crystal  space group  case  theory  remark  result
GaZn2AuBa  No. 107  Hf_{Ba}, 1-in-5 replacement  optB88-vdW  doubtful: it includes the strain energy of another functional's geometry  ΔE_sub 2.21 eV
Zr2Ir2FeCo  C2/m  -  PBEsol  -  atomic volume 15.0 Å³/atom
Cs2ReFBr5  I4mm  (100) surface, 7.5 Å film  r²SCAN+D3(BJ)  not the ground state  electron affinity 4.11 eV
Y6GaBi2  P31m  La substituting for Y (11-fold site), 1 in 18  r²SCAN+SOC  -  electronic DOS in a window of about ±0.4 eV centered on the Fermi energy 1.203 states/eV per atom